Calculated properties

formula, system, method, average N–C bond length over 2 bonds to the defect N [angstrom]
diamond (carbon), "(Ge(C) + N(C)) complex, charge state 0, Cs symmetry", PBEsol at r2SCAN's lattice, 1.428